Relaxed structures from a DFT study of Cu substituting for Si at the coincidence interface of Pnma NiSi(010) with Ta-terminated WC-type TaN(0001)

They can include metastable forms and reference structures, such as a clean host or a free molecule. Learned potentials proposed many of the starting structures, and made any amorphous part.

A slab (CuN57Ni72Si71Ta76), relaxed in r2SCAN with the first 58 atoms held:
277
Lattice="5.1101 5.5699 0 -15.3303 11.1397 0 0 0 34.4" pbc="T T F"
N -0.074 0.085 13.691
N -1.903 2.437 13.698
N 1.021 2.714 13.693
N -3.801 4.75 13.738
N -0.84 5.051 13.725
N 2.139 5.364 13.677
N 0.242 7.666 13.691
N -10.554 9.184 13.733
N -7.588 9.476 13.725
N -4.634 9.766 13.745
N -12.416 11.509 13.699
N -9.488 11.824 13.68
N -6.497 12.125 13.7
N -11.359 14.149 13.678
N -8.415 14.457 13.674
N -8.675 6.841 13.757
N -5.695 7.109 13.754
N -2.747 7.384 13.77
N -1.7 10.045 13.775
Ta 0.819 4.392 15.137
Ta 1.862 7.042 15.098
Ta -7.904 11.197 15.1
Ta -12.706 13.131 15.128
Ta -9.766 13.466 15.105
Ta -6.839 13.784 15.136
Ta -0.34 1.745 15.156
Ta -2.147 4.115 15.248
Ta 3.726 4.629 15.182
Ta -7.13 6.185 15.24
Ta -4.139 6.348 15.224
Ta -1.116 6.737 15.195
Ta -8.928 8.512 15.241
Ta -5.986 8.781 15.188
Ta -3.072 9.076 15.245
Ta -0.087 9.301 15.15
Ta -13.846 10.562 15.159
Ta -10.824 10.837 15.226
Ta -4.951 11.445 15.183
Si 2.403 5.701 17.246
Ni -6.505 12.171 17.19
Ni 1.123 1.718 17.268
Si -0.159 3.743 17.339
Ni 0.737 7.537 17.307
Si -10.601 8.76 17.346
Si -7.922 10.109 17.319
Si -12.514 11.301 17.301
Si -9.82 14.911 17.269
Ni -1.857 2.303 17.388
Si -2.525 5.937 17.367
Si -5.017 9.732 17.426
Si -2.6 10.581 17.409
Ni -8.991 12.522 17.361
Ni -11.563 13.456 17.361
Si -5.064 4.278 17.529
Ni -9.11 6.964 17.486
Ni -4.237 7.472 17.526
Ni -6.747 7.99 17.485
Ni -1.676 8.162 17.463
Ta -0.317 1.745 6.503
Ta -5.16 3.798 6.534
Ta -2.203 4.093 6.521
Ta 0.757 4.385 6.507
Ta 3.72 4.674 6.499
Ta -7.036 6.136 6.543
Ta -4.082 6.434 6.541
Ta -1.127 6.73 6.528
Ta 1.832 7.024 6.512
Ta -8.913 8.476 6.528
Ta -5.958 8.771 6.539
Ta -3.004 9.069 6.543
Ta -13.758 10.533 6.5
Ta -10.797 10.822 6.508
Ta -7.837 11.114 6.518
Ta -4.88 11.408 6.534
Ta -12.685 13.173 6.499
Ta -9.722 13.462 6.501
Ta -6.761 13.753 6.513
N -0.049 0.083 7.968
N -1.935 2.432 7.98
N 1.026 2.723 7.971
N -3.819 4.775 8.004
N -0.861 5.07 7.989
N 2.1 5.362 7.973
N -8.652 6.82 8.006
N -5.698 7.114 8.014
N -2.743 7.412 8.011
N 0.214 7.708 7.995
N -10.532 9.165 7.985
N -7.576 9.456 7.998
N -4.62 9.752 8.01
N -1.666 10.049 8.014
N -12.418 11.513 7.97
N -9.458 11.803 7.976
N -6.498 12.096 7.989
N -11.344 14.153 7.966
N -8.382 14.444 7.971
Ta -0.329 1.746 9.379
Ta -5.173 3.797 9.414
Ta -2.214 4.092 9.401
Ta 0.745 4.385 9.384
Ta 3.705 4.677 9.375
Ta -7.054 6.139 9.427
Ta -4.097 6.434 9.424
Ta -1.139 6.729 9.408
Ta 1.821 7.023 9.387
Ta -8.934 8.484 9.409
Ta -5.976 8.777 9.42
Ta -3.021 9.071 9.427
Ta -13.776 10.539 9.377
Ta -10.817 10.83 9.387
Ta -7.858 11.123 9.394
Ta -4.899 11.416 9.413
Ta -12.701 13.177 9.375
Ta -9.742 13.469 9.376
Ta -6.782 13.762 9.39
N -0.055 0.083 10.824
N -1.933 2.433 10.835
N 1.021 2.723 10.824
N -0.863 5.066 10.85
N 2.099 5.359 10.824
N 0.211 7.704 10.85
N -10.544 9.173 10.844
N -12.426 11.514 10.827
N -9.472 11.806 10.83
N -6.507 12.104 10.843
N -11.352 14.155 10.819
N -8.393 14.45 10.824
N -3.821 4.771 10.866
N -8.66 6.827 10.87
N -5.705 7.114 10.877
N -2.748 7.409 10.876
N -7.587 9.46 10.855
N -4.627 9.754 10.872
N -1.673 10.048 10.881
Ta -0.326 1.747 12.268
Ta -5.168 3.787 12.303
Ta -2.205 4.087 12.304
Ta 0.754 4.381 12.273
Ta 3.706 4.676 12.266
Ta -7.055 6.138 12.33
Ta -4.093 6.426 12.325
Ta -1.135 6.72 12.303
Ta 1.833 7.02 12.264
Ta -8.935 8.492 12.311
Ta -5.978 8.777 12.313
Ta -3.019 9.066 12.332
Ta -13.778 10.54 12.269
Ta -10.822 10.831 12.288
Ta -7.862 11.127 12.271
Ta -4.901 11.421 12.305
Ta -12.703 13.177 12.261
Ta -9.748 13.473 12.253
Ta -6.784 13.772 12.278
Si -0.545 1.055 18.809
Ni 3.727 4.474 18.805
Si 2.022 2.97 18.88
Ni -14.129 10.656 18.911
Si -7.921 13.857 18.858
Si -3.298 3.026 19.013
Ni -1.586 4.531 19.007
Ni 0.972 5.108 18.96
Si -0.664 6.73 18.993
Ni -11.554 10.016 19.028
Si -10.639 12.15 18.978
Ni -4.056 5.278 19.212
Si -5.769 6.771 19.16
Si -8.238 8.353 19.187
Si -3.161 8.53 19.221
Ni -6.537 10.001 19.182
Si -5.619 12.188 19.239
Ni -1.456 10.081 19.286
Ni -9.005 10.611 19.257
Ni -3.975 10.688 19.323
Ni -1.575 2.325 20.525
Si 2.683 5.7 20.516
Ni -11.701 13.506 20.544
Ni 1.035 1.657 20.551
Si 0.109 3.826 20.604
Si -12.576 11.315 20.61
Si -10.009 15.005 20.551
Ni 0.984 7.245 20.682
Ni -9.129 12.822 20.679
Si -4.966 3.881 20.844
Si -2.41 5.774 20.777
Ni -1.547 7.94 20.82
Si -10.064 9.382 20.779
Si -7.46 11.273 20.842
Ni -6.627 13.472 20.814
Si -7.49 5.747 20.936
Ni -9.192 7.218 20.929
Ni -4.114 7.26 20.894
Ni -6.652 7.919 20.941
Si -4.989 9.437 20.916
Si -0.581 1.07 22.198
Si 1.991 2.925 22.22
Ni 3.671 4.453 22.2
Si -3.117 2.924 22.327
Ni -1.435 4.44 22.334
Ni 1.109 5.109 22.259
Ni -14.209 10.733 22.252
Si -10.794 12.256 22.277
Si -8.254 14.137 22.338
Si -0.563 6.632 22.404
Ni -11.674 10.061 22.363
Ni -9.123 10.718 22.394
Ni -3.992 5.126 22.492
Si -3.122 8.518 22.536
Si -5.702 12.2 22.522
Si -5.683 6.64 22.589
Si -8.236 8.528 22.561
Ni -6.552 10.024 22.584
Ni -1.433 10.024 22.57
Ni -4.002 10.69 22.591
Ni 1.03 1.686 23.931
Ni -1.499 2.313 23.89
Si 2.705 5.643 23.926
Ni -11.776 13.527 23.906
Si -10.083 15.075 23.939
Si 0.183 3.833 23.958
Ni 1.068 7.192 23.997
Si -12.616 11.341 24.003
Ni -9.222 12.885 23.974
Si -2.359 5.712 24.082
Ni -1.473 7.901 24.135
Si -10.14 9.471 24.063
Si -7.575 11.347 24.143
Ni -6.69 13.539 24.093
Si -4.893 3.838 24.19
Ni -9.225 7.238 24.173
Ni -4.044 7.219 24.196
Si -7.514 5.697 24.292
Ni -6.642 7.89 24.275
Si -4.971 9.419 24.276
Si -0.644 1.028 25.517
Si -2.939 2.811 25.624
Ni -1.354 4.436 25.613
Ni 3.684 4.414 25.554
Ni 1.142 5.006 25.595
Ni -14.212 10.762 25.631
Si -10.745 12.414 25.611
Si -0.436 6.572 25.747
Ni -9.194 10.755 25.658
Si -8.303 14.199 25.664
Si 1.969 2.838 25.792
Si -8.374 8.647 25.764
Si -3.039 8.55 25.789
Ni -6.646 10.082 25.814
Ni -11.717 10.187 25.779
Si -5.791 12.251 25.783
Ni -3.893 5.035 25.885
Si -5.6 6.552 25.899
Ni -1.317 9.994 25.936
Ni -4.064 10.737 25.906
Ni 1.299 7.062 27.233
Ni -6.762 7.952 27.163
Ni 0.723 1.478 27.297
Ni -3.971 7.237 27.3
Ni -9.336 7.388 27.304
Ni -1.389 7.796 27.326
Si -12.582 11.675 27.332
Ni -6.878 13.548 27.313
Ni -11.513 13.747 27.266
Si 0.075 3.775 27.425
Si -2.226 5.762 27.437
Si -4.735 3.557 27.483
Si -7.575 5.966 27.512
Si -10.201 9.433 27.482
Si -5.082 9.254 27.576
Si -8.015 11.484 27.56
Si -10.473 15.915 27.565
Ni -2.429 3.581 27.713
Cu 2.393 4.786 27.697
Ni -10.303 11.638 27.737
Si -1.582 1.422 27.77
Ni -2.95 9.487 27.891
Ni -5.869 11.269 27.862
Si -9.227 13.693 27.889

A slab (CuN57Ni72Si71Ta76), relaxed in r2SCAN with the first 58 atoms held:
277
Lattice="5.1101 5.5699 0 -15.3303 11.1397 0 0 0 34.4" pbc="T T F"
N -0.074 0.085 13.691
N -1.903 2.437 13.698
N 1.021 2.714 13.693
N -3.801 4.75 13.738
N -0.84 5.051 13.725
N 2.139 5.364 13.677
N 0.242 7.666 13.691
N -10.554 9.184 13.733
N -7.588 9.476 13.725
N -4.634 9.766 13.745
N -12.416 11.509 13.699
N -9.488 11.824 13.68
N -6.497 12.125 13.7
N -11.359 14.149 13.678
N -8.415 14.457 13.674
N -8.675 6.841 13.757
N -5.695 7.109 13.754
N -2.747 7.384 13.77
N -1.7 10.045 13.775
Ta 0.819 4.392 15.137
Ta 1.862 7.042 15.098
Ta -7.904 11.197 15.1
Ta -12.706 13.131 15.128
Ta -9.766 13.466 15.105
Ta -6.839 13.784 15.136
Ta -0.34 1.745 15.156
Ta -2.147 4.115 15.248
Ta 3.726 4.629 15.182
Ta -7.13 6.185 15.24
Ta -4.139 6.348 15.224
Ta -1.116 6.737 15.195
Ta -8.928 8.512 15.241
Ta -5.986 8.781 15.188
Ta -3.072 9.076 15.245
Ta -0.087 9.301 15.15
Ta -13.846 10.562 15.159
Ta -10.824 10.837 15.226
Ta -4.951 11.445 15.183
Si 2.403 5.701 17.246
Ni -6.505 12.171 17.19
Ni 1.123 1.718 17.268
Si -0.159 3.743 17.339
Ni 0.737 7.537 17.307
Si -10.601 8.76 17.346
Si -7.922 10.109 17.319
Si -12.514 11.301 17.301
Si -9.82 14.911 17.269
Ni -1.857 2.303 17.388
Si -2.525 5.937 17.367
Si -5.017 9.732 17.426
Si -2.6 10.581 17.409
Ni -8.991 12.522 17.361
Ni -11.563 13.456 17.361
Si -5.064 4.278 17.529
Ni -9.11 6.964 17.486
Ni -4.237 7.472 17.526
Ni -6.747 7.99 17.485
Ni -1.676 8.162 17.463
Ta -0.317 1.745 6.504
Ta -5.16 3.797 6.535
Ta -2.203 4.093 6.522
Ta 0.757 4.385 6.508
Ta 3.72 4.674 6.5
Ta -7.036 6.136 6.544
Ta -4.082 6.434 6.542
Ta -1.127 6.73 6.529
Ta 1.832 7.024 6.513
Ta -8.913 8.476 6.529
Ta -5.958 8.771 6.54
Ta -3.004 9.069 6.544
Ta -13.758 10.533 6.501
Ta -10.796 10.822 6.509
Ta -7.837 11.113 6.519
Ta -4.88 11.408 6.535
Ta -12.685 13.173 6.5
Ta -9.722 13.462 6.502
Ta -6.761 13.753 6.514
N -0.048 0.083 7.969
N -1.935 2.432 7.981
N 1.026 2.723 7.971
N -3.819 4.775 8.005
N -0.861 5.069 7.99
N 2.1 5.362 7.974
N -8.652 6.82 8.007
N -5.698 7.114 8.014
N -2.743 7.412 8.011
N 0.214 7.707 7.996
N -10.532 9.165 7.986
N -7.575 9.456 7.999
N -4.619 9.752 8.011
N -1.666 10.049 8.014
N -12.418 11.513 7.971
N -9.458 11.803 7.977
N -6.498 12.096 7.99
N -11.344 14.153 7.967
N -8.382 14.444 7.972
Ta -0.329 1.746 9.38
Ta -5.173 3.797 9.415
Ta -2.214 4.091 9.402
Ta 0.746 4.385 9.385
Ta 3.705 4.677 9.376
Ta -7.054 6.139 9.427
Ta -4.097 6.434 9.424
Ta -1.139 6.729 9.409
Ta 1.821 7.023 9.388
Ta -8.934 8.484 9.41
Ta -5.976 8.777 9.421
Ta -3.021 9.071 9.427
Ta -13.776 10.539 9.378
Ta -10.817 10.83 9.388
Ta -7.858 11.123 9.395
Ta -4.899 11.416 9.414
Ta -12.701 13.177 9.376
Ta -9.742 13.469 9.376
Ta -6.782 13.762 9.39
N -0.055 0.083 10.825
N -1.933 2.433 10.835
N 1.022 2.723 10.825
N 2.099 5.359 10.825
N -10.543 9.173 10.845
N -12.426 11.514 10.828
N -9.472 11.806 10.831
N -6.507 12.104 10.843
N -11.352 14.155 10.82
N -8.392 14.45 10.824
N -3.821 4.771 10.867
N -0.863 5.066 10.851
N -8.66 6.827 10.871
N -5.705 7.114 10.878
N -2.748 7.409 10.877
N 0.211 7.704 10.851
N -7.586 9.46 10.856
N -4.627 9.754 10.873
N -1.673 10.047 10.881
Ta -0.326 1.747 12.269
Ta -5.168 3.787 12.303
Ta -2.205 4.087 12.304
Ta 0.755 4.381 12.273
Ta 3.706 4.676 12.267
Ta -7.055 6.138 12.331
Ta -4.093 6.426 12.326
Ta -1.135 6.72 12.303
Ta 1.833 7.02 12.264
Ta -8.935 8.492 12.311
Ta -5.978 8.777 12.313
Ta -3.019 9.066 12.332
Ta -13.778 10.54 12.27
Ta -10.822 10.831 12.289
Ta -7.861 11.127 12.272
Ta -4.901 11.421 12.305
Ta -12.703 13.176 12.261
Ta -9.748 13.473 12.254
Ta -6.784 13.772 12.279
Si -0.546 1.055 18.812
Ni 3.731 4.475 18.803
Si 2.023 2.979 18.873
Ni 0.963 5.111 18.947
Ni -14.122 10.657 18.906
Si -7.931 13.863 18.864
Si -3.296 3.031 19.012
Ni -1.587 4.536 19.013
Si -0.673 6.734 18.993
Ni -11.55 10.011 19.029
Si -10.631 12.143 18.97
Ni -4.061 5.285 19.209
Si -5.774 6.777 19.164
Si -8.232 8.349 19.192
Si -3.164 8.531 19.222
Ni -6.533 10.003 19.184
Si -5.615 12.192 19.241
Ni -1.461 10.084 19.285
Ni -8.998 10.608 19.261
Ni -3.976 10.689 19.328
Ni 1.042 1.657 20.536
Ni -1.571 2.329 20.527
Si 2.671 5.701 20.508
Ni -11.691 13.504 20.52
Si -9.996 14.999 20.544
Si 0.118 3.837 20.608
Si -12.569 11.315 20.607
Ni 0.972 7.245 20.666
Ni -9.123 12.819 20.678
Si -4.98 3.89 20.841
Si -2.42 5.79 20.772
Ni -1.555 7.946 20.826
Si -10.059 9.38 20.781
Si -7.45 11.274 20.846
Ni -6.624 13.472 20.817
Si -7.491 5.742 20.947
Ni -9.189 7.218 20.941
Ni -4.122 7.267 20.899
Si -4.992 9.444 20.927
Ni -6.651 7.919 20.953
Si -0.581 1.048 22.178
Si 2.013 2.929 22.187
Ni 3.682 4.449 22.173
Ni -14.205 10.724 22.243
Si -3.142 2.938 22.289
Ni -1.444 4.452 22.301
Ni 1.131 5.111 22.283
Si -10.787 12.265 22.275
Si -8.26 14.138 22.346
Si -0.565 6.62 22.4
Ni -11.668 10.059 22.355
Ni -9.118 10.725 22.392
Ni -4.002 5.126 22.495
Si -5.703 12.212 22.538
Si -5.687 6.639 22.601
Si -8.233 8.533 22.572
Si -3.118 8.507 22.552
Ni -6.554 10.035 22.601
Ni -1.437 10.018 22.587
Ni -4.003 10.69 22.607
Ni 1.022 1.672 23.819
Ni -1.538 2.338 23.764
Si 0.177 3.777 23.902
Ni -11.768 13.537 23.89
Si 2.811 5.674 23.955
Ni 1.075 7.165 23.963
Si -12.607 11.361 23.969
Ni -9.233 12.917 23.995
Si -10.113 15.126 23.96
Si -2.355 5.686 24.081
Si -10.13 9.49 24.065
Si -7.588 11.374 24.149
Ni -6.696 13.562 24.108
Si -4.892 3.817 24.186
Ni -9.224 7.249 24.184
Ni -4.039 7.201 24.209
Ni -1.463 7.87 24.162
Si -7.516 5.691 24.311
Ni -6.641 7.881 24.292
Si -4.973 9.411 24.282
Si -2.914 2.805 25.538
Ni 3.578 4.32 25.598
Ni -1.309 4.386 25.577
Ni 1.168 4.928 25.568
Ni -14.214 10.833 25.569
Cu -0.905 1.174 25.736
Si 1.917 2.635 25.747
Ni -11.699 10.215 25.746
Ni -9.198 10.788 25.671
Si -10.759 12.488 25.662
Si -8.321 14.278 25.666
Si -0.369 6.535 25.768
Si -3.056 8.555 25.782
Si -8.376 8.677 25.763
Ni -6.645 10.096 25.812
Si -5.792 12.264 25.784
Ni -3.877 4.979 25.907
Si -5.602 6.506 25.898
Ni -1.301 9.952 25.938
Ni -4.073 10.739 25.906
Ni -6.761 7.932 27.13
Ni 1.61 6.917 27.152
Si 0.018 3.518 27.332
Ni -3.979 7.213 27.276
Ni -9.33 7.41 27.294
Ni -1.417 7.758 27.284
Ni -6.863 13.592 27.293
Si -2.233 5.716 27.416
Si 0.432 8.943 27.405
Si -12.51 11.6 27.373
Ni -11.619 13.791 27.409
Si -10.378 15.921 27.443
Ni 0.813 1.355 27.451
Si -7.59 5.952 27.51
Si -10.193 9.474 27.479
Si -7.98 11.528 27.546
Si 2.306 4.697 27.603
Si -5.097 9.244 27.565
Ni -2.366 3.503 27.668
Ni -10.251 11.691 27.763
Ni -2.964 9.466 27.886
Ni -5.839 11.282 27.861
Si -9.229 13.739 27.869
Si -1.415 1.43 28.13

A slab (CuN57Ni72Si71Ta76), relaxed in r2SCAN with the first 58 atoms held:
277
Lattice="5.1101 5.5699 0 -15.3303 11.1397 0 0 0 34.4" pbc="T T F"
N -0.074 0.085 13.691
N -1.903 2.437 13.698
N 1.021 2.714 13.693
N -3.801 4.75 13.738
N -0.84 5.051 13.725
N 2.139 5.364 13.677
N 0.242 7.666 13.691
N -10.554 9.184 13.733
N -7.588 9.476 13.725
N -4.634 9.766 13.745
N -12.416 11.509 13.699
N -9.488 11.824 13.68
N -6.497 12.125 13.7
N -11.359 14.149 13.678
N -8.415 14.457 13.674
N -8.675 6.841 13.757
N -5.695 7.109 13.754
N -2.747 7.384 13.77
N -1.7 10.045 13.775
Ta 0.819 4.392 15.137
Ta 1.862 7.042 15.098
Ta -7.904 11.197 15.1
Ta -12.706 13.131 15.128
Ta -9.766 13.466 15.105
Ta -6.839 13.784 15.136
Ta -0.34 1.745 15.156
Ta -2.147 4.115 15.248
Ta 3.726 4.629 15.182
Ta -7.13 6.185 15.24
Ta -4.139 6.348 15.224
Ta -1.116 6.737 15.195
Ta -8.928 8.512 15.241
Ta -5.986 8.781 15.188
Ta -3.072 9.076 15.245
Ta -0.087 9.301 15.15
Ta -13.846 10.562 15.159
Ta -10.824 10.837 15.226
Ta -4.951 11.445 15.183
Si 2.403 5.701 17.246
Ni -6.505 12.171 17.19
Ni 1.123 1.718 17.268
Si -0.159 3.743 17.339
Ni 0.737 7.537 17.307
Si -10.601 8.76 17.346
Si -7.922 10.109 17.319
Si -12.514 11.301 17.301
Si -9.82 14.911 17.269
Ni -1.857 2.303 17.388
Si -2.525 5.937 17.367
Si -5.017 9.732 17.426
Si -2.6 10.581 17.409
Ni -8.991 12.522 17.361
Ni -11.563 13.456 17.361
Si -5.064 4.278 17.529
Ni -9.11 6.964 17.486
Ni -4.237 7.472 17.526
Ni -6.747 7.99 17.485
Ni -1.676 8.162 17.463
Ta -0.317 1.745 6.504
Ta -5.16 3.797 6.535
Ta -2.203 4.093 6.522
Ta 0.757 4.385 6.508
Ta 3.72 4.674 6.5
Ta -7.036 6.136 6.544
Ta -4.082 6.434 6.542
Ta -1.127 6.73 6.529
Ta 1.832 7.024 6.513
Ta -8.913 8.476 6.529
Ta -5.958 8.771 6.54
Ta -3.004 9.069 6.544
Ta -13.758 10.533 6.501
Ta -10.797 10.822 6.509
Ta -7.837 11.113 6.519
Ta -4.88 11.408 6.535
Ta -12.685 13.173 6.5
Ta -9.722 13.462 6.502
Ta -6.761 13.753 6.514
N -0.048 0.083 7.969
N -1.935 2.432 7.981
N 1.026 2.723 7.971
N -3.819 4.775 8.005
N -0.861 5.069 7.99
N 2.1 5.362 7.974
N -8.652 6.82 8.007
N -5.698 7.114 8.014
N -2.743 7.412 8.011
N 0.214 7.707 7.996
N -10.532 9.165 7.986
N -7.575 9.456 7.999
N -4.619 9.752 8.011
N -1.666 10.049 8.014
N -12.418 11.513 7.971
N -9.458 11.803 7.977
N -6.498 12.096 7.99
N -11.344 14.153 7.967
N -8.382 14.444 7.972
Ta -0.329 1.746 9.38
Ta -5.173 3.797 9.415
Ta -2.214 4.091 9.402
Ta 0.746 4.385 9.385
Ta 3.705 4.677 9.376
Ta -7.054 6.139 9.427
Ta -4.097 6.434 9.424
Ta -1.139 6.729 9.409
Ta 1.821 7.023 9.388
Ta -8.934 8.484 9.41
Ta -5.976 8.777 9.42
Ta -3.021 9.071 9.427
Ta -13.776 10.539 9.378
Ta -10.817 10.83 9.387
Ta -7.858 11.123 9.395
Ta -4.899 11.416 9.414
Ta -12.701 13.177 9.376
Ta -9.742 13.469 9.376
Ta -6.782 13.762 9.39
N -0.055 0.083 10.825
N -1.933 2.433 10.835
N 1.022 2.723 10.825
N 2.099 5.359 10.825
N -10.544 9.173 10.845
N -12.426 11.514 10.828
N -9.472 11.806 10.831
N -6.507 12.104 10.843
N -11.352 14.155 10.82
N -8.392 14.45 10.824
N -3.821 4.771 10.867
N -0.863 5.066 10.851
N -8.66 6.827 10.871
N -5.705 7.114 10.878
N -2.748 7.409 10.877
N 0.211 7.704 10.851
N -7.586 9.46 10.856
N -4.627 9.754 10.873
N -1.673 10.047 10.881
Ta -0.326 1.747 12.269
Ta -5.168 3.787 12.303
Ta -2.205 4.087 12.304
Ta 0.754 4.381 12.273
Ta 3.706 4.676 12.266
Ta -7.055 6.138 12.331
Ta -4.093 6.426 12.326
Ta -1.135 6.72 12.303
Ta 1.833 7.02 12.264
Ta -8.935 8.492 12.311
Ta -5.978 8.777 12.313
Ta -3.019 9.065 12.332
Ta -13.778 10.54 12.27
Ta -10.822 10.831 12.289
Ta -7.861 11.127 12.272
Ta -4.901 11.421 12.305
Ta -12.703 13.176 12.261
Ta -9.748 13.473 12.254
Ta -6.784 13.772 12.279
Si -0.545 1.05 18.799
Ni 3.731 4.473 18.799
Si 2.022 2.978 18.872
Ni 0.962 5.113 18.949
Ni -14.123 10.654 18.905
Si -7.941 13.864 18.877
Si -3.305 3.033 19.009
Ni -1.592 4.535 19.001
Si -0.673 6.734 18.991
Ni -11.551 10.013 19.03
Si -10.628 12.147 18.981
Ni -4.06 5.282 19.215
Si -5.771 6.777 19.167
Si -8.231 8.351 19.193
Si -3.161 8.53 19.223
Ni -6.53 10.004 19.183
Si -5.61 12.19 19.24
Ni -1.457 10.083 19.287
Ni -8.993 10.615 19.264
Ni -3.971 10.688 19.327
Ni 1.028 1.651 20.53
Ni -1.584 2.33 20.504
Si 2.672 5.711 20.495
Ni -11.694 13.508 20.522
Si 0.097 3.829 20.589
Si -12.58 11.312 20.614
Si -9.997 15.012 20.556
Ni 0.974 7.248 20.671
Ni -9.122 12.821 20.702
Si -4.97 3.885 20.849
Si -2.412 5.777 20.778
Ni -1.549 7.942 20.823
Si -10.054 9.383 20.782
Ni -6.613 13.473 20.812
Si -7.486 5.745 20.945
Ni -9.186 7.218 20.94
Ni -4.112 7.264 20.901
Si -4.987 9.442 20.926
Si -7.446 11.273 20.851
Ni -6.648 7.919 20.955
Si -0.593 1.061 22.171
Si 1.975 2.936 22.158
Ni 3.662 4.467 22.154
Ni 1.101 5.11 22.248
Si -3.115 2.916 22.317
Ni -1.439 4.437 22.327
Ni -14.206 10.731 22.277
Si -10.807 12.258 22.282
Si -8.23 14.16 22.326
Si -0.565 6.633 22.405
Ni -11.661 10.07 22.363
Ni -9.119 10.715 22.394
Ni -3.99 5.123 22.496
Si -3.114 8.516 22.547
Si -5.698 12.203 22.538
Si -5.677 6.64 22.601
Si -8.239 8.538 22.574
Ni -6.546 10.026 22.6
Ni -1.429 10.022 22.584
Ni -3.995 10.692 22.603
Ni -11.863 13.579 23.801
Ni 1.011 1.669 23.861
Ni -1.499 2.295 23.882
Si 0.184 3.812 23.932
Si 2.709 5.602 23.912
Ni -9.196 12.877 23.863
Si -10.121 14.999 23.915
Ni 1.083 7.177 23.994
Si -12.52 11.407 24.033
Si -2.349 5.705 24.081
Si -10.152 9.523 24.092
Ni -6.674 13.543 24.099
Si -4.882 3.83 24.19
Ni -4.031 7.215 24.206
Ni -9.22 7.26 24.193
Ni -1.457 7.889 24.151
Si -7.6 11.344 24.159
Si -7.511 5.704 24.306
Ni -6.639 7.892 24.284
Si -4.962 9.416 24.284
Si -0.639 0.968 25.467
Ni -14.2 10.741 25.494
Si -2.921 2.818 25.607
Ni -1.32 4.431 25.602
Ni 3.633 4.355 25.594
Ni 1.165 4.976 25.602
Si -8.36 14.145 25.633
Si 1.994 2.733 25.743
Ni -9.217 10.767 25.716
Si -0.396 6.57 25.766
Si -3.03 8.555 25.791
Si -8.369 8.683 25.774
Ni -11.746 10.129 25.76
Ni -6.629 10.088 25.814
Si -5.794 12.248 25.78
Cu -10.699 12.816 25.753
Ni -3.875 5.021 25.891
Si -5.594 6.54 25.899
Ni -1.294 9.978 25.939
Ni -4.057 10.739 25.91
Si -12.477 11.796 27.137
Ni 1.425 7.009 27.233
Ni -6.753 7.952 27.151
Ni 0.729 1.369 27.252
Ni -3.967 7.237 27.29
Ni -9.337 7.389 27.28
Ni -1.376 7.79 27.327
Ni -6.885 13.531 27.305
Si 0.054 3.611 27.364
Si -2.228 5.764 27.429
Si -10.223 9.44 27.436
Si -4.702 3.512 27.479
Si -7.574 5.969 27.498
Si -10.317 15.874 27.481
Si 2.293 4.788 27.638
Si -5.077 9.255 27.584
Si -8.027 11.485 27.612
Ni -11.7 13.99 27.626
Ni -2.39 3.574 27.704
Si -1.491 1.465 27.81
Ni -10.319 11.622 27.816
Si -9.292 13.63 27.814
Ni -2.941 9.486 27.887
Ni -5.871 11.27 27.865
